First-principles data

Within r2SCAN-D4//ωB97X-D3(BJ), gaseous MoH2Cl2 (name: dichlorodihydridomolybdenum) (remark: the singlet is spin-contaminated, so the true gap is probably about twice this) is found to have a singlet–triplet electronic energy gap (E_S − E_T) of 0.37 eV.
the aqueous complexation reaction [Ru(NH3)3(H2O)3]2+ + NH3 = [Ru(NH3)4(H2O)2]2+ + H2O was studied in ωB97M-V/C-PCM//B3LYP-D4 with no outer waters (remark: the same calculation in ωB97M-V/SMD missed its lab check), where its base-10 logarithm of the binding constant K at 25 °C equals 6.7.
wurtzite AlN doped with 8.33% La on the cation sites ((0001) film at -3% biaxial strain, one quasi-random Al44La4N48 cell) was studied in r2SCAN meta-GGA (remark: not checked against measurements), where its c-axis longitudinal acoustic velocity with piezoelectric stiffening equals 10.19 km/s.
Within transition-state theory on rev-vdW-DF2//r2SCAN+rVV10, the reaction O-H* + SiMe3(NHSiMe3) → O-SiMe3* + SiMe3(NH2) (SiMe3(NHSiMe3) = hexamethyldisilazane) on methyl-terminated amorphous SiO2 with residual OH (2.8 Si-CH3 and 1.4 OH per nm²), a model of SiOCH (1.45 nm² cell, gas at 10 Pa) (remark: this method missed its lab check on sticking probabilities; one patch of a glass that a learned potential made; the slab may have a lower form) is found to have a log₁₀ of the net reaction rate per surface site (s⁻¹) at 150 °C, side reactions ignored of -2.1, a log₁₀ of the net reaction rate per surface site (s⁻¹) at 250 °C, side reactions ignored of -2.3, a log₁₀ of the net reaction rate per surface site (s⁻¹) at 350 °C, side reactions ignored of -2.5 and a log₁₀ of the net reaction rate per surface site (s⁻¹) at 450 °C, side reactions ignored of -2.6.